Simulation summary

At the mBEEF level, a (10-10)-oriented surface of AlHf2B6 (P6/mmm) (4.6 Å thick layer) shows a DOS within ~0.2 eV of EF of 0.403 states/eV per atom.